With PBEsol+DMFT, we obtain for the (110) surface of Zr5Fe4Co in P4/mmm (4.4 Å film) a largest screened d-shell local moment in the paramagnetic phase of 0.953 Bohr magnetons, a largest instantaneous d-electron local moment of 1.986 Bohr magnetons and a quasiparticle mass renormalisation of 1.795.
Calculations on a ruthenium substitutional on iron in cubic TaFe4Rh in F-43m (site fraction 1/16) with PBEsol+DMFT yield a largest screened d-shell local moment in the paramagnetic phase of 1.196 Bohr magnetons and a largest instantaneous d-electron local moment of 2.081 Bohr magnetons.
With PBEsol+DMFT, we obtain for monoclinic TiWO3 in C2/m a largest screened d-shell local moment in the paramagnetic phase of 0.339 Bohr magnetons, a largest instantaneous d-electron local moment of 1.347 Bohr magnetons and a quasiparticle mass renormalisation of 1.393.
Calculations on tetragonal VCrPt6 in P4/mmm with PBEsol+DMFT yield a largest screened d-shell local moment in the paramagnetic phase of 3.800 Bohr magnetons and a largest instantaneous d-electron local moment of 3.977 Bohr magnetons.
With PBEsol+DMFT, we obtain for tetragonal NiBi2O6(001) surface in P42/mnm (19.5 Å thick film) a largest screened d-shell local moment in the paramagnetic phase of 1.553 Bohr magnetons, a largest instantaneous d-electron local moment of 1.712 Bohr magnetons and a quasiparticle mass renormalisation of 2.209.
With PBEsol+DMFT, we obtain for tetragonal ErTiSi in P4/nmm a largest screened d-shell local moment in the paramagnetic phase of 0.291 Bohr magnetons, a largest instantaneous d-electron local moment of 1.654 Bohr magnetons and a quasiparticle mass renormalisation of 1.203.
Calculations on a gold substitutional on zinc (site 2 of 5) in orthorhombic Ca2NiZn7 in C222 (site fraction 1/21) with PBEsol+DMFT yield a largest screened d-shell local moment in the paramagnetic phase of 0.059 Bohr magnetons and a largest instantaneous d-electron local moment of 0.870 Bohr magnetons.
With PBEsol+DMFT, we obtain for TaCo2Al in Fm-3m a largest screened d-shell local moment in the paramagnetic phase of 0.491 Bohr magnetons and a largest instantaneous d-electron local moment of 1.455 Bohr magnetons.
With PBEsol+DMFT, we obtain for a lithium substitutional on gallium in tetragonal MnRh2Ga in P4/mmm (site fraction 1/8) a largest screened d-shell local moment in the paramagnetic phase of 3.864 Bohr magnetons and a largest instantaneous d-electron local moment of 3.987 Bohr magnetons.
With PBEsol+DMFT, we obtain for a molybdenum substitutional on vanadium in tetragonal MgVO2 in I41/amd (site fraction 1/8) a largest screened d-shell local moment in the paramagnetic phase of 2.892 Bohr magnetons and a largest instantaneous d-electron local moment of 2.971 Bohr magnetons.
Calculations on Ga substituting for Al (site 1 of 3) in Pt2NiAl3 in R3m (1 in 12) with PBEsol+DMFT yield a largest screened d-shell local moment in the paramagnetic phase of 0.137 Bohr magnetons and a largest instantaneous d-electron local moment of 1.033 Bohr magnetons.
Calculations on Pt4In7Fe in Immm (close pair) with PBEsol+DMFT yield a largest screened d-shell local moment in the paramagnetic phase of 2.781 Bohr magnetons and a largest instantaneous d-electron local moment of 2.916 Bohr magnetons.
Calculations on a neutral O vacancy (next to 1 Fe and 1 Ta) in Ba3FeTa2O9 in P-3m1 (30-atom cell) with PBEsol+DMFT yield a largest screened d-shell local moment in the paramagnetic phase of 3.848 Bohr magnetons and a largest instantaneous d-electron local moment of 3.876 Bohr magnetons.
With PBEsol+DMFT, we obtain for tetragonal Fe2B in I4/mcm a largest screened d-shell local moment in the paramagnetic phase of 1.064 Bohr magnetons and a largest instantaneous d-electron local moment of 2.024 Bohr magnetons.
Calculations on a niobium substitutional on vanadium in tetragonal Ti3VC2N2 in P4/mmm (site fraction 1/4) with PBEsol+DMFT yield a largest screened d-shell local moment in the paramagnetic phase of 0.339 Bohr magnetons and a largest instantaneous d-electron local moment of 1.778 Bohr magnetons.
Calculations on hexagonal Ti2Cu3Al in P63/mmc with PBEsol+DMFT yield a largest screened d-shell local moment in the paramagnetic phase of 0.711 Bohr magnetons and a largest instantaneous d-electron local moment of 1.761 Bohr magnetons.